DFT results

We ran DFT-PBE on rhombohedral ordered Mg1.5Zn0.5SiO4 (R-3m) (+2.4% biaxial strain parallel to (0001), zero out-of-plane strain) (remark: doubtful) and found that its directionally averaged hole effective mass (harmonic mean) is 1.473 m_0. We ran SCAN on orthorhombic ordered Ge0.625Si0.375 (Amm2) (under 5 GPa pressure) and found that its cell volume per atom is 20.4 Å³ per atom. We ran DFT (LDA) on SnSiGe2 (R3m) (+2.4% uniaxial strain along [0001]) and found that its density of states N(E) averaged over approximately EF ± 0.2 eV is 0.082 states/eV per atom. We ran vdW-DF-C09 on tetragonal CoRhFe2 (P4/mmm) (+2.25% shear, axes [100] and [001]) and found that its magnetization M is 2.13 μB/atom.